Simulation summary

HSE predicts that tetragonal Nb2 Rh2 Sb1 Tl1 [I-42d, tetragonal] has a V/N of 19.4 Å³ per atom.